1. wurtzite GaN with Mg on 6.25% of the cation sites and W on 2.08% of the cation sites, stress-free, one quasi-random Ga44Mg3WN48 cell: r2SCAN+rVV10 average bond distance of W to its bonded neighbors 1.874 angstrom